{"compound": "fluorite-type LaH2", "space_group": "Fm-3m", "system": "+3% biaxial strain in the (001) plane", "method": "SevenNet-0 (machine-learned potential)", "softest optical mode frequency at q = 0 (negative if unstable) [cm^-1]": 569.6}